* Y2GeMoO8 (I-4): BEEF-vdW heat of formation -2.7 eV per atom
* NaLaCoWO6 (No. 11), neutral sodium vacancy defect, 40-atom cell: PBE0 (remark: doubtful) computed widest gap in the density of states around EF 1.679 eV
* Hg3Se2Te (Cc), (010) surface, 6.7 Å film: r²SCAN electron affinity 4.4 eV
* CuAl2O4 (Fd-3m), Nb substituting for Al, 1 in 8: v2-sregTM average DOS within approximately ±0.4 eV of the Fermi level 0.339 states/eV per atom, spin polarisation near the Fermi level -78.88 %, total magnetic moment per cell 2.009 Bohr magnetons, largest on-site spin moment 0.451 Bohr magnetons
* NdRh2Ge2 (No. 139): MS1 average DOS within approximately ±0.2 eV of the Fermi level 0.537 states/eV per atom, spin polarisation near the Fermi level 29.99 %, largest on-site spin moment 2.723 Bohr magnetons; vs lab value: ordered moment 3.02 μB (for Nd)
* MgFePO5 (No. 1), neutral hydrogen interstitial, 32-atom cell: PBEsol (remark: doubtful: it relaxed to a cell whose proportions differ from the given one's by over 8%) total magnetic moment per cell 0.134 Bohr magnetons, largest on-site spin moment 3.449 Bohr magnetons
* V6AlSn (No. 200), indium at the aluminum position, 1 in 4: r²SCAN ΔE_sub 0.7 eV
* UAsTe (No. 129), phosphorus at the tellurium position, 1 in 8: r²SCAN (remark: doubtful: it includes the strain energy of another functional's geometry) ΔE_sub 0.8 eV
* Rh (R-3m), (0001) surface, 4.4 Å film: r²SCAN average DOS within approximately ±0.2 eV of the Fermi level 1.693 states/eV per atom
* La5P4Sb (No. 12): PET-OMAD-S (machine-learned potential) cell volume per atom 28 Å^3/atom
* Sc2PdGa3 (No. 194), neutral gallium vacancy defect, 36-atom cell: HSE06 average DOS within approximately ±0.4 eV of the Fermi level 0.565 states/eV per atom
* Zn5S2SeTe2 (R3m): r²SCAN heat of formation -0.7 eV per atom